Formula & Symmetry & Method & Result \\
\hline
K$_{2}$MnZr$_{2}$S$_{6}$ & C2/m, no. 12 & r²SCAN+rVV10 & mean Bader basin volume (K) 21.1 Å³; mean Bader basin volume (Mn) 11.7 Å³; mean Bader basin volume (Zr) 12.3 Å³; mean Bader basin volume (S) 30.6 Å³ \\
Ca$_{5}$CuO$_{6}$ & C2/m, no. 12 & r²SCAN+U & mean Bader basin volume (Ca) 11.4 Å³; mean Bader basin volume (Cu) 11.1 Å³; mean Bader basin volume (O) 14.8 Å³ \\
UPS & P4/nmm, no. 129 & r²SCAN & mean Bader basin volume (U) 18.8 Å³; mean Bader basin volume (P) 19.0 Å³; mean Bader basin volume (S) 22.2 Å³ \\
C$_{10}$H$_{21}$NO$_{7}$ & P2$_{1}$, no. 4 & r²SCAN+rVV10 & mean Bader basin volume (C) 6.9 Å³; mean Bader basin volume (H) 5.1 Å³; mean Bader basin volume (O) 15.7 Å³; mean Bader basin volume (N) 13.2 Å³ \\
ZrNi$_{2}$Rh & P4/mmm, no. 123 & r²SCAN & mean Bader basin volume (Zr) 11.9 Å³; mean Bader basin volume (Ni) 12.9 Å³; mean Bader basin volume (Rh) 17.1 Å³ \\
Ba$_{2}$IrSi & R3m, no. 160 & r²SCAN+rVV10 & mean Bader basin volume (Ba) 44.8 Å³; mean Bader basin volume (Ir) 30.1 Å³; mean Bader basin volume (Si) 18.3 Å³ \\
Hf$_{6}$MnIn$_{2}$ & P-62m, no. 189 & r²SCAN & mean Bader basin volume (Hf) 18.8 Å³; mean Bader basin volume (Mn) 21.3 Å³; mean Bader basin volume (In) 27.9 Å³ \\
Sc$_{3}$IrAg & Cmcm, no. 63 & r²SCAN & mean Bader basin volume (Sc) 13.3 Å³; mean Bader basin volume (Ir) 31.2 Å³; mean Bader basin volume (Ag) 24.3 Å³ \\
Y$_{6}$Co$_{2}$Bi & Immm, no. 71 & r²SCAN & mean Bader basin volume (Y) 22.1 Å³; mean Bader basin volume (Co) 29.0 Å³; mean Bader basin volume (Bi) 45.8 Å³ \\
Na3NpCl6 & R-3 & r²SCAN+U & mean Bader basin volume (Na) 9.5 Å³; mean Bader basin volume (Np) 21.4 Å³; mean Bader basin volume (Cl) 36.6 Å³ \\
CeP$_{2}$O$_{7}$ & P2$_{1}$2$_{1}$2$_{1}$, no. 19 & r²SCAN & mean Bader basin volume (Ce) 16.4 Å³; mean Bader basin volume (P) 2.8 Å³; mean Bader basin volume (O) 18.3 Å³ \\
InZrF5 & C2/c & r²SCAN & mean Bader basin volume (In) 31.0 Å³; mean Bader basin volume (Zr) 10.0 Å³; mean Bader basin volume (F) 17.3 Å³ \\